Calculated properties

Calculations on TiAlC in No. 129 with PET-MAD-S 1.6 (machine-learned potential) yield a heat of formation of -0.64 eV/atom.
Calculations on Pb2CdSnTe4 in R3m with WC (remark: doubtful: it includes the strain energy of another functional's geometry) yield a heat of formation of -0.31 eV/atom.
Calculations on Li5VO5 in C2/m with DFT-PBEsol yield a heat of formation of -2.17 eV/atom.
With DFT-r2SCAN, we obtain for K2LiScI5Br in No. 8 a heat of formation of -1.72 eV/atom.
Calculations on AgCu2GaS4 in I-42m with DFT (LDA) (remark: doubtful: it includes the strain energy of another functional's geometry) yield a heat of formation of -0.46 eV/atom.
With DFT (LDA), we obtain for Ba2Au in No. 64 a heat of formation of -0.47 eV/atom.
Calculations on Rb2AgAlI6 in Fm-3m with DFT-PBEsol yield a heat of formation of -1.04 eV/atom.
Calculations on Hg5MgS4Te2 in P3m1 with PBEsol+D3 yield a heat of formation of -0.39 eV/atom.
With MS2, we obtain for MoCr2Al in Fm-3m (remark: doubtful) a heat of formation of -0.06 eV/atom.
Calculations on BeHg3Te4 in No. 121 with DFT (LDA) yield a heat of formation of -0.18 eV/atom.
Calculations on Ca2GaSn in No. 38 with DFT-r2SCAN yield a heat of formation of -0.68 eV/atom.
Calculations on YLaAl2Si2 in No. 164 with LAK yield a heat of formation of -0.65 eV/atom.
Calculations on Ni4Ga4SiGe in No. 12 with DFT-r2SCAN yield a heat of formation of -0.35 eV/atom.
With MACE-MPA-0 (machine-learned potential), we obtain for LiCa2PO in No. 123 a heat of formation of -1.81 eV/atom.
Calculations on Co3ZnAl2 in P4/mmm with DFT-PBEsol yield a heat of formation of -0.43 eV/atom.
With optB88-vdW, we obtain for HgIn2PbCl4 in No. 12 (remark: doubtful: it includes the strain energy of another functional's geometry) a heat of formation of -1.04 eV/atom.
With DFT-PBEsol, we obtain for LiFeBr4 in I-4 a heat of formation of -0.93 eV/atom.
Calculations on Ni2InAuSn2 in No. 115 with DFT-HSE06 yield a heat of formation of -0.16 eV/atom.
With DFT-r2SCAN, we obtain for Zn4SnSiO8 in No. 216 a heat of formation of -1.86 eV/atom.
Calculations on Ga4Al2PSb5 in No. 156 with DFT (LDA) yield a heat of formation of -0.17 eV/atom.
Calculations on CdZn3GeO6 in No. 160 with DFT (LDA) (remark: doubtful: it includes the strain energy of another functional's geometry) yield a heat of formation of -1.53 eV/atom.
With WC, we obtain for Sr2ZrPbO6 in No. 146 (remark: doubtful: it includes the strain energy of another functional's geometry) a heat of formation of -2.59 eV/atom.
With DFT-r2SCAN, we obtain for Ag2BiSbSe4 in No. 10 a heat of formation of -0.26 eV/atom.
With PET-OMat-S (machine-learned potential), we obtain for ScRhPdCd in F-43m a heat of formation of -0.67 eV/atom.
Calculations on NbWMo2Se8 in No. 25 with DFT (LDA) (remark: doubtful: it includes the strain energy of another functional's geometry) yield a heat of formation of -0.73 eV/atom.
With LAK, we obtain for SrAgSb in No. 194 (remark: doubtful: it includes the strain energy of another functional's geometry) a heat of formation of -0.77 eV/atom.
With DFT-HSE06, we obtain for CaLa2CuAl3Ge2 in No. 38 a heat of formation of -0.62 eV/atom.
Calculations on K3Nb2BiO9 in P-3m1 with LAK (remark: doubtful: it includes the strain energy of another functional's geometry) yield a heat of formation of -2.24 eV/atom.
Calculations on ZnAc2O4 in I4/mmm with MACE-MPA-0 (machine-learned potential) yield a heat of formation of -2.87 eV/atom.
With r2SCAN+rVV10, we obtain for In6P2AsSb3 in No. 156 a heat of formation of -0.23 eV/atom.
With DFT (LDA), we obtain for RuIrGeSi in No. 99 a heat of formation of -0.34 eV/atom.
Calculations on LaHCl2 in R3m with SCAN (remark: doubtful: it includes the strain energy of another functional's geometry) yield a heat of formation of -2.13 eV/atom.